r²SCAN run on low-density a-InGaZnO₄ (ρ = 5.24 g/cm³), O atom (bonded to 1 In, 1 Ga and 1 Zn; 3.01 Å from the defect) at interstitial H (charge -1; as H on metal; nearest metals Ga at 1.6 Å, In at 2.7 Å, Ga at 2.7 Å, Ga at 2.9 Å and Zn at 2.9 Å) (remark: not checked against measurements; a learned potential made the glass; usually not the lowest form at this charge; without the cell's charged background, about 0.2 eV higher per unit of positive charge; with the core hole its sign may differ) finished: initial-state O 1s binding-energy shift (relative to its element's mean in the defect-free film) = -0.18 eV, initial-state O 1s binding-energy shift (relative to the same atom without the defect) = -0.06 eV